Computed values

With vdW-DF3-opt1, we obtain for the (101) surface of Cs2SnBr4I2 [I4/mmm] (12.8 Å thick) an E_vac − E_VBM of 6.04 eV.